{"compound": "amorphous indium gallium zinc oxide with an atomic ratio of In:Ga:Zn = 1:1:4", "system": "Zn atom (bonded to 4 O; 2.98 Å from the defect) at interstitial H (charge -1; as a hydroxyl; nearest metals Ga at 2.5 Å, Zn at 2.6 Å, Zn at 2.6 Å, Zn at 2.9 Å and Ga at 2.9 Å)", "method": "r2SCAN meta-GGA", "remark": "such values missed their lab check; a learned potential made the glass; it may ionize in a larger cell; metals trap two of the electrons, and in HSE06 such forms are almost never as stable as charge +1", "zinc-67 quadrupolar coupling C_Q [MHz]": 15.3, "quadrupole asymmetry parameter η": 0.71}